HSE06 run on FrHCl6 (No. 12) finished: calculated smallest direct band-gap energy E_g,dir = 3.85 eV, calculated energy gap including spin-orbit interaction = 3.79 eV, calculated SOC-corrected minimum direct gap = 3.83 eV
r2SCAN run on TiPt12In3 (P4/mmm) finished: absorptive part of the interband relative permittivity at 0.5 eV = 43, absorptive part of the interband relative permittivity at 0.75 eV = 37, absorptive part of the interband relative permittivity at 1 eV = 31, absorptive part of the interband relative permittivity at 1.25 eV = 39, absorptive part of the interband relative permittivity at 1.5 eV = 40, absorptive part of the interband relative permittivity at 2 eV = 44
r2SCAN run on Mg3Rh2IrIn3 (P-62m) finished: cell volume per atom = 17.4 Å3/atom
r2SCAN run on Al8Cr5 (No. 160) finished: ratio of absorption cross-section to particle volume for a small sphere suspended in water at wavelengths of 400 to 700 nm = 11 μm²/μm³, ratio of absorption cross-section to particle volume for a small sphere suspended in water at wavelengths of 700 to 1350 nm = 4.1 μm²/μm³
r2SCAN run on PtPdZr2 (No. 31) finished: electric field gradient V_zz at Pd = 8.94 ×10²¹ V/m², η of the EFG at Pd = 0.11, Pd quadrupolar coupling magnitude = 143 MHz, highest-frequency Pd NQR line = 42.7 MHz
r2SCAN run on cubic perovskite TiBaO3 finished: minimum Ti–O interatomic distance = 2.00 Å, minimum Ba–O interatomic distance = 2.82 Å
r2SCAN run on post-aragonite SrCO3 finished: energy above hull (E_hull) = 91 meV/atom, E_coh = 5.96 eV/atom, crystallographic density D_x = 4.22 g/cm^3 [lab value: SrCO3 (Pnma): density 3.7 g/cm³ (288 to 298 K)]
r2SCAN run on Y12Pd5In (Immm) finished: G = 26.6 GPa, E-modulus = 69.7 GPa, Poisson ratio = 0.31, crystallographic density D_x = 5.97 g/cm^3, bulk modulus = 61.5 GPa, A^U = 0.12
r2SCAN+rVV10 run on C4H4N2O10V4Zn (Cmcm) finished: formation energy = -1.48 eV/atom
r2SCAN+rVV10 run on Sc4MgYSe8 (No. 160) finished: 4d orbital population per Y atom (occupied states) = 1.8, 3d orbital population per Sc atom (occupied states) = 1.6, 4p orbital population per Se atom (occupied states) = 4.9, occupied Se 4p band centre relative to E_F = -4.17 eV
r2SCAN+U run on Li4Mn3FeB4O12 (No. 1) finished: average partial charge on lithium by Bader partitioning = 0.90 e, average partial charge on manganese by Bader partitioning = 1.52 e, average partial charge on iron by Bader partitioning = 1.46 e, average partial charge on boron by Bader partitioning = 2.41 e, average partial charge on oxygen by Bader partitioning = -1.60 e
r2SCAN run on Ni8Zr3Sc (No. 160) finished: unscreened intraband plasma energy = 2.96 eV, smallest principal Drude plasma energy ħω_p = 2.77 eV, energy of the lowest plasmon mode = 15.30 eV, Q_LSP (−ε′/ε″) at 633 nm = 0.55, total solar absorptance of an opaque surface = 35 %, fraction of daylight transmitted by a 10-nm-thick film = 21 %
HSE06 run on TiSe (No. 62) finished: calculated E_g = 0.00 eV
r2SCAN run on Mo2B3 (No. 63) finished: compression modulus = 319 GPa
r2SCAN run on Ba2Au6SiBi (No. 166) finished: average partial charge on barium by Bader partitioning = 1.40 e, average partial charge on gold by Bader partitioning = -0.66 e, average partial charge on silicon by Bader partitioning = 1.15 e, average partial charge on bismuth by Bader partitioning = -0.02 e
r2SCAN run on CuNi2Mg (No. 139) finished: ratio of absorption cross-section to particle volume for a small sphere suspended in water at wavelengths of 400 to 700 nm = 20 μm²/μm³, ratio of absorption cross-section to particle volume for a small sphere suspended in water at wavelengths of 700 to 1350 nm = 5.6 μm²/μm³